Simulation summary

The initial uptake of RuO4 after the inhibitor thiophene (100 Pa; a full layer wherever it stays) on bare TiN(100) vs. amorphous SiO2 (4.1 OH nm⁻²) (gas-phase precursor at a pressure of 10 Pa) was studied in transition-state theory on optB88-vdW//r²SCAN+rVV10 (no better than guessing on published processes) (remark: r2SCAN+rVV10 missed its lab check on sticking probabilities; first steps on ideal surfaces, not a film's selectivity; one patch of a glass that a learned potential made; the limits are for a further step that takes 1 s or no time; the slab has a lower form; this approach missed its lab check on selectivity), where its lower limit of log10 of the uptake rate on TiN(100) over that on SiO2 (150 °C) equals 10.1, its lower limit of log10 of the uptake rate on TiN(100) over that on SiO2 (250 °C) equals 9.0, its lower limit of log10 of the uptake rate on TiN(100) over that on SiO2 (350 °C) equals 8.2, its upper limit of log10 of the uptake rate on TiN(100) over that on SiO2 (150 °C) equals 22.2, its upper limit of log10 of the uptake rate on TiN(100) over that on SiO2 (250 °C) equals 21.1 and its upper limit of log10 of the uptake rate on TiN(100) over that on SiO2 (350 °C) equals 20.3.